Calculated properties

hybrid DFT (HSE06) run on hafnium(IV) oxide (Pca2₁, orthorhombic), silicon–titanium complex (Si_{Hf}–Ti_{Hf}), -3 charge state, S = 3/2, symmetry close to C1 (remark: a state with opposed spins is lower; the ground state is unsure; the electron may be partly the host's own) finished: total hafnium spin population = 0.12 electrons, total oxygen spin population = 0.60 electrons, total silicon spin population = 0.61 electrons, total titanium spin population = 1.68 electrons